non-crystalline SiO$_{2}$ carrying 4.1 OH per nm² of surface, surface O atom (bonded to Si, and to Ga of the adsorbate; level with the adsorbate-free surface's top heavy atom; one of 2 alike) beside the adsorbed product of the step O-H* + O-GaEt2* → (O)2GaEt* + C2H6 (earlier: GaEt3 binds at O-H and loses Et as C2H6), adsorbed at an areal density of 0.69/nm² | r2SCAN+rVV10 (remark: one small patch, and a learned potential made the glass; the surface is metastable, as it has a lower form; the product may have lower forms) | bond length d(O-Si): 1.59 Å | O–Ga bond length to the adsorbate: 1.79 Å